Calculated properties

| crystal | space group | theory | result |
|---|---|---|---|
| LaTh3S4 | Cmmm | r2SCAN | nearest neighbours (Th–S) 2.86 Å; nearest neighbours (La–S) 2.90 Å |
| Sc2PdIn8 | P4/mmm | r2SCAN | nearest neighbours (Pd–In) 2.76 Å; nearest neighbours (In–In) 3.09 Å; nearest neighbours (Sc–In) 3.15 Å |
| K2Ca2NpO6 | C2/m | r2SCAN | nearest neighbours (Np–O) 2.07 Å; nearest neighbours (Ca–O) 2.33 Å; nearest neighbours (K–O) 2.76 Å |
| C20H26CuN4O8 | P-1 | r2SCAN+rVV10 | nearest neighbours (H–O) 0.99 Å; nearest neighbours (H–C) 1.08 Å; nearest neighbours (C–O) 1.24 Å; nearest neighbours (N–C) 1.29 Å; nearest neighbours (C–C) 1.38 Å; nearest neighbours (Cu–O) 1.92 Å |
| LaCuI | P-3m1 | r2SCAN+rVV10 | nearest neighbours (Cu–Cu) 2.44 Å; nearest neighbours (La–Cu) 3.13 Å; nearest neighbours (La–I) 3.30 Å |
| ZrPdAuGa | F-43m | r2SCAN | nearest neighbours (Pd–Ga) 2.82 Å; nearest neighbours (Zr–Au) 2.82 Å; nearest neighbours (Zr–Pd) 2.82 Å |
| Co5RhS8 | F-43m | r2SCAN | nearest neighbours (Co–S) 2.23 Å; nearest neighbours (Rh–S) 2.27 Å |
| ordered Hf0.5Ti1.5Zn | P4mm | r2SCAN | nearest neighbours (Ti–Zn) 2.73 Å; nearest neighbours (Hf–Zn) 2.91 Å |
| Ca4Mg3Ga | P4/mmm | r2SCAN | nearest neighbours (Ca–Ga) 3.20 Å; nearest neighbours (Ca–Mg) 3.41 Å |
| Nb4GeC2N | P-6m2 | r2SCAN | nearest neighbours (Nb–C) 2.16 Å; nearest neighbours (Nb–N) 2.33 Å; nearest neighbours (Nb–Ge) 2.77 Å |
| RbNa2Np3S8 | Cm | r2SCAN+rVV10 | nearest neighbours (Np–S) 2.58 Å; nearest neighbours (Na–S) 2.73 Å; nearest neighbours (Rb–S) 2.98 Å |
| Ti2NbP2 | P4/mbm | r2SCAN | nearest neighbours (Nb–P) 2.54 Å; nearest neighbours (Ti–P) 2.54 Å |